First-principles data

At the PBEsol level, a (110)-oriented surface of Pd8SbSe2 [C2/m, No. 12] (7.7 Å thick layer) shows a DOS within ~0.2 eV of E_F of 0.555 states/eV per atom.
At the PBEsol level, a neutral titanium-on-zirconium antisite defect in a sheet of Zr2TiSe6 (36-atom supercell) shows a calculated E_LUMO − E_HOMO of 0.000 eV.
According to r2SCAN, a (10-11) film of Pt2PdIn4 (about 7 Å thick (on the ordered crystal's own axes), with Ga for the outermost In) has a WF of 4.45 eV.
At the HSE06 level, a neutral oxygen monovacancy (3-fold site) in Sc6ReO12 [R-3, No. 148] (38-atom supercell) shows a calculated largest gap near E_F of 1.829 eV, a calculated E_LUMO − E_HOMO of 1.793 eV, a total magnetic moment per cell of 4 μB and a largest local magnetic moment (spin contribution) of 1.098 μB.